{"compound": "Ti-Nb-Zn compound TiNbZn₄", "space_group": "F4̄3m", "system": "Ga dopant on a Zn site, 1 of 16 replaced", "method": "optB88-vdW", "DOS near EF (about ±0.4 eV) [states/eV per atom]": 0.943}
{"compound": "SnGe14C", "space_group": "P3m1", "system": "neutral C vacancy, 64-atom cell", "method": "DFT-r2SCAN", "mean radial shift ⟨Δr⟩ of the defect's first neighbours (negative if inward) [Å]": -0.508, "greatest distance moved by any host atom [Å]": 0.513}